First-principles data

With rev-vdW-DF2, we obtain for trigonal ZrP2O6Cl2 in P-3m1 a bulk modulus of 45 GPa.

Calculations on VFeGa in I4mm with PET-OMat-S (machine-learned potential) yield a bulk modulus of 153 GPa.

Calculations on rhombohedral CaBi3Fe3TiO12 in R3 with MACE-MPA-0 (machine-learned potential) yield a bulk modulus of 105 GPa.

With DFT-PBEsol, we obtain for hexagonal AuSi in P6_3/mmc a bulk modulus of 124 GPa.

Calculations on rhombohedral ScB6As7 in R3 with DFT-PBEsol yield a bulk modulus of 112 GPa.

Calculations on trigonal Ru3Ag2Ni7 in P3m1 with SevenNet-0 (machine-learned potential) yield a bulk modulus of 197 GPa.

With DFT-PBEsol, we obtain for cubic CoRu2Sb in Fm-3m a bulk modulus of 235 GPa.

Calculations on NbZn2Tl in P4/mmm with DFT-r2SCAN yield a bulk modulus of 122 GPa.

Calculations on cubic TiTcPtAl in F-43m with DFT-PBEsol yield a bulk modulus of 225 GPa.

With r²SCAN+D3(BJ), we obtain for rhombohedral SnSe2 in R-3m (same cell size and shape as ZrSe2) a bulk modulus of 34 GPa.

With MACE-MPA-0 (machine-learned potential), we obtain for YTi2Al4 in I4/mmm a bulk modulus of 88 GPa.

With GFN1-xTB (tight binding), we obtain for trigonal SnSi3CGe3 in P3m1 a bulk modulus of 85 GPa.

With DFT-HSE06, we obtain for Zr2GeC MAX phase in P63/mmc a bulk modulus of 154 GPa.

Calculations on orthorhombic Ag7In in Fmmm with DFT-PBEsol yield a bulk modulus of 113 GPa.

Calculations on tetragonal MnAl2 in P4/mmm with DFT-r2SCAN yield a bulk modulus of 90 GPa.

Calculations on orthorhombic FePdNi3 in Cmcm with PET-OMat-S (machine-learned potential) yield a bulk modulus of 174 GPa.